| Formula | Space group | Case | Method | Theoretical width of the largest electronic gap close to EF [eV] | Theoretical E_gap (HOMO-LUMO) [eV] |
|---|---|---|---|---|---|
| In2GaAlO6 | P-6m2 | neutral V_{O} (next to 3 Al), 30-atom cell | revPBE | 0.868 | 0.218 |